First-principles data

GaAl7N8 in Cm, interstitial Ni, an ordered alloy; HSE06 (remark: a lower state may be missing; this method missed its lab check on levels); spectral width of the emission at T = 300 K (h⁺ capture, initial q = 0): 0.62 eV
zinc-blende GeSi, Y_Ge defect; DD-RSH-CAM (remark: not converged with the cell's size; a charge may not be stable; this method missed its lab check on levels); spectral width of the emission at T = 300 K (e⁻ capture, initial q = 0): 0.27 eV
Al7InN8 in Cm, La_In defect, chemically ordered alloy; HSE06; spectral width of the emission at T = 300 K (e⁻ capture, initial q = +1): 0.58 eV
zinc-blende GaP in F-43m, O_P defect; HSE06 (remark: this method missed its lab check on levels); spectral width of the emission at T = 300 K (h⁺ capture, initial q = 0): 0.33 eV